DFT results

When Cs$_2$BaI$_4$ (space group C2/m) is calculated with PET-MAD-S 1.6 (machine-learned potential), the enthalpy of formation is -2.05 eV/atom.
When the (100) surface of Sr2MnO3F (space group P4/nmm) (9.5 Å film) is calculated with r2SCAN meta-GGA (remark: not the ground state), the electronic DOS in a window of about ±0.2 eV centered on the Fermi energy is 0.073 states/eV per atom, the near-E$_F$ spin polarization is 100 % and the maximum atom-resolved spin moment is 3.390 Bohr magnetons.
We ran PBEsol+DMFT on VMo$_2$TaS$_8$ (space group P$\bar{6}$m2) and found that its largest long-lived d-shell local moment in the paramagnetic state is 0.565 Bohr magnetons and its highest instantaneous on-site magnetic moment of the d electrons is 1.843 Bohr magnetons.
We ran r2SCAN meta-GGA on a Sc atom occupying a Ti lattice site in a sheet of titanium(II) chloride (1 in 12) and found that its lattice constant a is 3.280 Å, its z$_{max}$ − z$_{min}$ of the atomic positions is 3.205 Å, its mean distance between the dopant and its 6 nearest neighbours is 2.523 Å and its relative change in area per atom is 0.956 %.
We ran HSE06 hybrid DFT on a (11$\bar{2}$0)-oriented surface of La$_2$NiTiO$_6$ (space group R$\bar{3}$) (8.3 Å film) (remark: not the ground state) and found that its maximum atom-resolved spin moment is 1.727 Bohr magnetons.
When Pu$_4$SeS$_3$ (space group Pm$\bar{3}$m) is calculated with HSEsol, the maximum atom-resolved spin moment is 5.026 Bohr magnetons.
When a neutral Al-site vacancy in Ga$_3$AlAsSb$_3$ (space group P1) (32-atom cell) is calculated with r2SCAN meta-GGA, the average outward displacement of the defect's nearest neighbors is -0.329 Å and the maximum atomic displacement in the host lattice is 0.353 Å.
We ran PBEsol+D3 on CdAl$_4$Sb$_2$As$_2$Se (space group Pm) and found that its median energy of optical transitions is 3.859 eV.
When a film, in (010) orientation, of Fe$_5$Ni (about 15 Å thick ({110} on the underlying cubic axes), with Mn for the outermost Fe) is calculated with DFT (PBEsol) (remark: doubtful), the electronic DOS in a window of about ±0.2 eV centered on the Fermi energy is 1.281 states/eV per atom, the near-E$_F$ spin polarization is 9.20 % and the maximum atom-resolved spin moment is 3.126 Bohr magnetons.
We ran B3LYP on the neutral Cu interstitial in vanadium trichloride (space group P$\bar{3}$1m) (24-atom cell) and found that its theoretical energy gap between occupied and unoccupied states is 0.527 eV, its net magnetic moment of the simulation cell (spin only) is 13 Bohr magnetons and its maximum atom-resolved spin moment is 1.958 Bohr magnetons.
When the (100) surface of AlTiTaO6 (space group P42nm) (6.9 Å film) is calculated with DFT (PBEsol), the surface energy is 1.17 J/m2.
When Ti$_3$InN (space group Cmmm) is calculated with BEEF-vdW, the electronic DOS in a window of about ±0.4 eV centered on the Fermi energy is 0.696 states/eV per atom.
When Ge substituting for Si in Sc6SiS5 (space group C2/m) (1 in 4) is calculated with MACE-MPA-0 (machine-learned potential), the ΔE$_{sub}$ is -0.21 eV.
We ran r2SCAN meta-GGA on a Mo atom occupying a Cu lattice site in chalcopyrite CuBS$_2$ (1 in 10) (remark: doubtful: the run may have ended in a false, metastable or unconverged electronic or spin state) and found that its ΔE$_{sub}$ is 3.50 eV.
We ran PET-OMat-S (machine-learned potential) on a (10$\bar{1}$0)-oriented surface of MAX-phase V$_2$GaC (5.0 Å film) and found that its surface energy is 2.57 J/m2.
When K$_2$Ag$_2$TiS$_4$ (space group P1) is calculated with HSE06 hybrid DFT, the strong-absorption edge at α = 10 × 10⁴ cm⁻¹ is 2.847 eV, the reflectance at 589 nm is 17.69 %, the index of refraction n for 589 nm light is 2.447, the k at 589 nm is 0.098, the index of refraction n for 193 nm light is 1.987 and the k at 193 nm is 1.184.